{"compound": "amorphous InGaZnO_x (In/Ga/Zn molar ratio 5/1/6)", "system": "Zn atom (bonded to 4 O; 3.94 Å from the defect) at an O vacancy holding one H (charge -1; as H on metal; the missing O was bonded to 4 In; nearest metals In at 1.5 Å, In at 2.1 Å, In at 2.2 Å, In at 2.5 Å and Zn at 3.7 Å)", "method": "HSE06 on r2SCAN geometries", "remark": "such values missed their lab check; a learned potential made the glass; it may ionize in a larger cell; metals trap two of the electrons, and in HSE06 such forms are almost never as stable as charge +1", "C_Q(⁶⁷Zn) [MHz]": 24.8}
{"compound": "a parallel bilayer of MgCl2 on ZrS2 with its upper layer shifted 7/12 of the cell's long diagonal from AbC CaB stacking", "system": "sites lettered from the bottom, anions in capitals, strained to a common lattice, AbC AbC is at 1/3", "method": "r2SCAN+rVV10", "remark": "not checked against measurements", "E − E(AbC AbC) [meV per unit cell]": 12.02, "distance from the top atomic plane of the lower layer to the bottom atomic plane of the upper layer [angstrom]": 3.189, "electrostatic potential of the top vacuum region relative to the bottom one [mV]": 66.2}
{"compound": "an O vacancy near the interface of HfO2 on Ge(001)", "system": "0.4 Å into the amorphous HfO2 from interface 1, the upper (001) face of Ge against HfO2, at a site bonded to 2 Ge + 1 Hf", "method": "HSE06 hybrid DFT", "remark": "one site in one model", "net spin moment, q = -2 [Bohr magnetons]": 0.00, "d(Ge–Ge), shortest across the vacancy in the -2 charge state [angstrom]": 3.41}
{"compound": "amorphous-phase HfF4", "system": "ligand transfer F* + Ga(CH3)3 → CH3* + GaF(CH3)2, which hands CH3 to a top Hf atom (originally bonded to 6 F), 1.39 nm² surface cell", "method": "r2SCAN+rVV10", "remark": "one site of one small amorphous model", "r(C-Hf) at the TS, bond formed [angstrom]": 2.29, "r(Ga-F) at the TS, bond formed [angstrom]": 1.97, "Ga-C separation at the saddle point (bond broken in the reaction) [angstrom]": 2.57, "F-Hf separation at the saddle point (bond broken in the reaction) [angstrom]": 2.04, "lower bound on the imaginary-mode wavenumber of the transition state [cm⁻¹]": 53}
{"compound": "clean Si(001)-2×1", "system": "band of the antisymmetric stretch of H bonded to Si and Sn (one mode per cell) at the reacting site after the step SnH4(g) → SnH3* + H* (at neighbouring atoms of two dimers in one row (bare Si and bare Ge)), 2.4 nm² cell", "method": "rev-vdW-DF2", "remark": "not checked against measurements; the product may have lower forms", "IR band intensity per simulation cell (electric field along the surface normal) [km/mol]": 76}
{"compound": "hydroxyl-covered (0001) face of alpha-Al2O3 with 15.3 bridged OH groups/nm²", "system": "band of the wag of CH2 bonded to two C (mixed with the bend of CH bonded to two C and Ru; C-C stretch of CH bonded to two C and Ru; one mode per cell) at the reacting site after the step O-H* + Ru(EtCp)2 → O-Ru(EtCp)* + EtCpH, cell area 1.4 nm²", "method": "r2SCAN+rVV10", "remark": "the product may have lower forms", "contribution of the assigned motion to the band [%]": 32}
{"compound": "gaseous HfCl3I", "system": "name: trichloroiodohafnium", "method": "G0W0@ωB97X-D3(BJ)//ωB97X-D3(BJ)", "remark": "not checked against measurements", "binding energy of occupied level 7 counted down from the HOMO, degenerate levels counted once [eV]": 14.2, "binding energy of occupied level 8 counted down from the HOMO, degenerate levels counted once [eV]": 21.3, "binding energy of occupied level 9 counted down from the HOMO, degenerate levels counted once [eV]": 25.0}
{"compound": "amorphous La2Si2O7", "system": "one Ne atom, at one cell's bottleneck, in a ring of 3 La, 1 Si and 4 O atoms, centred 1.3 Å from the nearest atom of the undisturbed glass, closest contact Ne to O 2.42 Å", "method": "PBE0-D3(BJ) on r2SCAN+rVV10 geometries", "remark": "not checked against measurements; a learned potential made the glass; bonds of the glass change", "permeation activation energy EP (maximum along the most favorable pathway through the glass, measured from the free gas) [eV]": 1.54}